optB88-vdW predicts that a neutral N-site vacancy (site 1 of 4) in Sc$_4$In$_3$N$_7$ (space group No. 12) (42-site supercell, all Δμ = 0 relative to the elemental phases) (remark: doubtful: it includes the strain energy of another functional's geometry) has a formation energy of 4.47 eV.
r2SCAN+D4 gives a neutral O-site vacancy (site 1 of 4) in CuH$_2$AsO$_4$ (space group No. 33) (32-site supercell, all Δμ = 0 relative to the elemental phases) (remark: doubtful: it includes the strain energy of another functional's geometry) a formation energy of 1.64 eV.
PBEsol gives a neutral C vacancy (site 2 of 2) in SnC (space group P63mc) (32-atom cell, Sn-rich) (remark: doubtful) a formation energy of 1.73 eV.
LDA predicts that neutral Si on the Ge site (site 3 of 9) in ordered Ge$_{0.75}$Si$_{0.25}$ (space group No. 156) (36-atom simulation cell, Ge-rich chemical potentials) has a formation energy of -0.10 eV.
PBE predicts that neutral interstitial F in HfZrTiGeO$_8$ (space group No. 82) (24-site supercell, all Δμ = 0 relative to the elemental phases) (remark: doubtful: it includes the strain energy of another functional's geometry) has a formation energy of 1.62 eV.
SevenNet-0+D3(BJ) (machine-learned potential) gives a neutral Si-site vacancy (site 1 of 2) in SiP$_2$ (space group No. 55) (48-atom simulation cell, P-rich chemical potentials) a formation energy of 1.16 eV.
PBE gives a neutral O interstitial in Ti2AlN (space group P63/mmc) (32-atom cell, from the pure elements) (remark: doubtful: it includes the strain energy of another functional's geometry) a formation energy of -2.84 eV.
rev-vdW-DF2 gives a neutral O-site vacancy (site 2 of 5) in H$_5$As$_3$O$_{10}$ (space group No. 2) (36-site supercell, all Δμ = 0 relative to the elemental phases) a formation energy of 2.79 eV.
PBEsol predicts that a neutral Hf-site vacancy in HfNi$_2$Si$_2$ (space group No. 139) (25-site supercell, all Δμ = 0 relative to the elemental phases) has a formation energy of 4.09 eV.
MACE-MPA-0 (machine-learned potential) predicts that neutral interstitial O in LaHg$_2$ (space group No. 191) (biaxially strained by -1% in the (0001) plane, supercell of 36 atoms, lanthanum-rich) has a formation energy of -3.86 eV.
In the lab, Au (fcc, Fm-3m) shows a vacancy formation energy of 0.94 eV (dilatometry and X-ray lattice expansion). r2SCAN+D4 gives a neutral Au vacancy in Au (space group Im-3m) (32-atom cell, from the pure elements) (remark: doubtful: it includes the strain energy of another functional's geometry) a formation energy of 0.77 eV.
PBE predicts that a neutral Ag-site vacancy (site 2 of 3) in MgAg$_2$ (space group No. 12) (36-atom simulation cell, Ag-rich chemical potentials) has a formation energy of 0.91 eV.
PBE gives neutral interstitial H in InGaPSb (space group No. 160) (28-site supercell, all Δμ = 0 relative to the elemental phases) a formation energy of 0.59 eV.
rVV10 gives a neutral Se-site vacancy (site 1 of 4) in TaMoSe$_4$ (space group No. 8) (36-site supercell, all Δμ = 0 relative to the elemental phases) a formation energy of 2.66 eV.
PBE+D3(BJ) predicts that a neutral S-on-Pt antisite in PtS2 (space group P-3m1) (27-atom cell, S-rich) has a formation energy of 0.62 eV.
PET-MAD-S 1.6 (machine-learned potential) gives neutral interstitial H in Ge$_2$SiN$_4$ (space group No. 9) (28-site supercell, all Δμ = 0 relative to the elemental phases) a formation energy of 0.30 eV.